First-principles data

[DFT-PBEsol] calcium bismuth oxide CaBi2O6 (space group P-31m), (10-10) in-plane biaxial strain of -1%: volume per atom = 15 Å³/atom
[DFT (r2SCAN)] intermetallic W2NiPt (space group P4/mmm): volume per atom = 14 Å³/atom